Formula & Case & Method & Remark & q_Si (IAO, ground state) [e] \\
\hline
Si$_{0.75}$Ge$_{0.25}$(001)/SiO$_2$ heterostructure with the Si$_{0.75}$Ge$_{0.25}$ epitaxially strained to Si & Si atom (bonded to 1 O at 1.68 Å and 2 Si at 2.37 to 2.41 Å; 1.4 Å from the defect's centre; 0.6 Å into the Si0.75Ge0.25 from the interface) at an O vacancy (charge 0; 0.2 Å into the Si0.75Ge0.25 from the interface) in a stack & HSE06 & one small model of the interface; the alloy is an ordered stand-in & 0.55 \\